| Formula | Space group | Method | Result |
|---|---|---|---|
| In3PSb2 | I-4m2 | PET-MAD-S 1.6 (machine-learned potential) | Hill-averaged shear modulus GH 23.28 GPa; Hill-averaged Young's modulus 60.31 GPa; c11 85.32 GPa; c12 22.85 GPa; c13 39.09 GPa; c33 69.48 GPa |
| BeCdHg2Te4 | I-4 | GAM | Hill-averaged shear modulus GH 15.26 GPa; Hill-averaged Young's modulus 39.40 GPa; highest zone-center phonon frequency of the computed cell 386.5 cm-1; mixing enthalpy with respect to I-42m BeCd3Te4 and I-42m BeHg3Te4 0.610 meV atom⁻¹; Voigt-Reuss-Hill Poisson ratio ν_VRH 0.291; longitudinal wave speed cL in a polycrystal 2.889 km/s |
| Al6RuNiRh4 | I4/mmm | PET-OMat-S (machine-learned potential) | Hill-averaged shear modulus GH 91.30 GPa; Hill-averaged Young's modulus 235.4 GPa; c11 317.3 GPa; c12 98.03 GPa; c13 146.2 GPa; c33 259.8 GPa |
| VAlO4 | F-43m | PET-OMAD-S (machine-learned potential) | Hill-averaged shear modulus GH 22.38 GPa; Hill-averaged Young's modulus 62.32 GPa; c11 114.3 GPa; c12 87.19 GPa; c44 31.28 GPa; Voigt-Reuss-Hill Poisson ratio ν_VRH 0.392 |
| Se4O9 | R-3 | MACE-MPA-0+D3(BJ) (machine-learned potential) | Hill-averaged shear modulus GH 20.57 GPa; Hill-averaged Young's modulus 51.24 GPa; c11 84.23 GPa; c12 25.60 GPa; c13 12.48 GPa; c33 48.04 GPa |
| LuYLi6As4 | C2/m | PET-MAD-S 1.6+D3(BJ) (machine-learned potential) | Hill-averaged shear modulus GH 48.50 GPa; Hill-averaged Young's modulus 114.4 GPa; highest zone-center phonon frequency of the computed cell 491.7 cm-1; mixing enthalpy with respect to P-3m1 Li3YAs2 and P-3m1 Li3LuAs2 0.841 meV atom⁻¹; Voigt-Reuss-Hill Poisson ratio ν_VRH 0.179; longitudinal wave speed cL in a polycrystal 4.960 km/s |
| ThSrBr6 | C2/m | PET-MAD-S 1.6+D3(BJ) (machine-learned potential) | Hill-averaged shear modulus GH 7.65 GPa; Hill-averaged Young's modulus 19.52 GPa; Voigt-Reuss-Hill Poisson ratio ν_VRH 0.276 |
| Sr3Si5 | P-62m | PET-OMAD-S (machine-learned potential) | Hill-averaged shear modulus GH 33.31 GPa; Hill-averaged Young's modulus 80.36 GPa; c11 89.10 GPa; c12 14.29 GPa; c13 32.04 GPa; c33 75.81 GPa |